First-principles data

crystal; space group; method; bulk elastic modulus [GPa]
IrPrSi; P4/nmm; PBEsol; 98
Bi2Sb4As3Se3; P-1; MACE-MPA-0 (machine-learned potential); 28
WLuN3; Ama2; PBEsol; 136
YLaNi4Ga2; P-6m2; SevenNet-l3i5 (machine-learned potential); 98
ordered ScSb0.5P0.5; P6_3/mmc; HSE06; 86
AlInPt2Mg4; P-6m2; PBEsol; 92
RuAl5; Pmmm; MACE-MPA-0 (machine-learned potential); 125
Al2BaSe4; I422; PBEsol; 32
SnFe5; Cmmm; PET-OMat-S (machine-learned potential); 113
Hf6N2O; P-31m; PBEsol; 191
RbKCs2Te2; P-4m2; MACE-MPA-0 (machine-learned potential); 12
Sn2Pd; Fm-3m; LDA; 101
Sc6Sn2N; P-3m1; PBEsol; 85
Co2TiZrSi2; Imma; PBEsol; 177
In2Zn2Sc3Lu; I4mm; HSE06; 72
AcBr2I; Cmcm; PBEsol; 33
Ga2Al3NPAs3; Cm; GFN1-xTB (tight binding); 66
AgBaP; P6_3/mmc; r2SCAN; 56
Ca3AgAl3Sn2; P-62m; PET-OMAD-S (machine-learned potential); 53
Rb2NaAuO; P4/mmm; SevenNet-l3i5+D3(BJ) (machine-learned potential); 20
AuPdV2S4; P-3m1; PBEsol; 128
Ga7P4As3; R3m; PET-OMAD-S (machine-learned potential); 72
InAl2As2Bi; Pm; PBEsol; 54
ordered HfSi0.5Ge0.5; Amm2; PBEsol; 150